First-principles data

yttrium orthoferrite (P63/mmc), ferromagnetic by DFT-PBEsol -> density of states within about 0.2 eV of the Fermi energy 0.622 states/eV per atom, spin polarisation in the vicinity of the Fermi level -2.98 %, highest spin moment of any atom 3.352 μ_B
Fe (Im-3m), +1.6% biaxial strain in the (001) plane, other dimensions held by DFT (LDA) -> density of states within about 0.2 eV of the Fermi energy 1.028 states/eV per atom, average electron speed at the Fermi level 4.094 10⁵ m/s, spin polarisation in the vicinity of the Fermi level 36.50 %, highest spin moment of any atom 1.996 μ_B, E_strain 8.615 meV atom⁻¹, mean in-plane stress (negative in compression) 8.339 GPa; vs measured: unstrained Fe (Im-3m): ordered moment = 2.18 μB (for Fe, net of 3d and 4s parts, neutron diffraction)
HfWS5 (I4mm), at 2 GPa by WC -> density of states within about 0.2 eV of the Fermi energy 0.459 states/eV per atom
LaRu3Si2 (P6/mmm), -1.5% uniaxial deformation along [0001] by r²SCAN+SOC (remark: doubtful: it relaxed to a cell whose proportions differ from the given one's by over 8%) -> density of states within about 0.2 eV of the Fermi energy 0.285 states/eV per atom, E_strain 3.058 meV atom⁻¹, uniaxial stress σ (positive in tension) -4.009 GPa
antifluorite potassium hexabromoosmate(IV), +1% uniaxial deformation along [001] by DFT-PBEsol -> density of states within about 0.2 eV of the Fermi energy 0.526 states/eV per atom, spin polarisation in the vicinity of the Fermi level -95.36 %, highest spin moment of any atom 1.394 μ_B, E_strain 0.119 meV atom⁻¹, uniaxial stress σ (positive in tension) 0.130 GPa
Nb2Cr2CN (P4mm), +1.5% uniaxial deformation along [100] by r²SCAN+rVV10 -> density of states within about 0.2 eV of the Fermi energy 0.411 states/eV per atom
ordered In0.5Ga0.5 (R-3m) by DFT-PBEsol (remark: doubtful) -> density of states within about 0.2 eV of the Fermi energy 0.364 states/eV per atom, average electron speed at the Fermi level 13.98 10⁵ m/s
Au4SnSb (R3), at 8 GPa by LAK -> density of states within about 0.2 eV of the Fermi energy 0.308 states/eV per atom
MnFeCo6 (P4/mmm) by DFT-PBEsol -> density of states within about 0.2 eV of the Fermi energy 1.523 states/eV per atom, spin polarisation in the vicinity of the Fermi level -17.80 %, highest spin moment of any atom 2.565 μ_B
WReSe3Te (P3m1) by rev-vdW-DF2 -> density of states within about 0.2 eV of the Fermi energy 0.555 states/eV per atom
CoNiSi4 (P4/mmm), -1.5% uniaxial deformation along [001] by AM05 -> density of states within about 0.2 eV of the Fermi energy 0.172 states/eV per atom, E_strain 1.530 meV atom⁻¹, uniaxial stress σ (positive in tension) -2.475 GPa
Ba3WSe6 (Fm-3m) by DFT-PBEsol (remark: doubtful) -> density of states within about 0.2 eV of the Fermi energy 0.453 states/eV per atom
L12 PdAu3 (Pm-3m) by DFT-PBE -> density of states within about 0.2 eV of the Fermi energy 0.363 states/eV per atom, average electron speed at the Fermi level 8.665 10⁵ m/s, Hill-averaged shear modulus G_H 22.03 GPa, Young's modulus (Voigt–Reuss–Hill average) 62.88 GPa, C11 154.8 GPa, C12 137.5 GPa
CoNiTe2 (P-3m1) by DFT-PBE -> density of states within about 0.2 eV of the Fermi energy 0.786 states/eV per atom, average electron speed at the Fermi level 3.338 10⁵ m/s
Ge3C (P-4m2) by vdW-DF (remark: doubtful) -> density of states within about 0.2 eV of the Fermi energy 0.103 states/eV per atom
Ba2AsSbS6 (Fm-3m), fixed Ba2ScSbS6 cell by DFT-PBE -> density of states within about 0.2 eV of the Fermi energy 0.427 states/eV per atom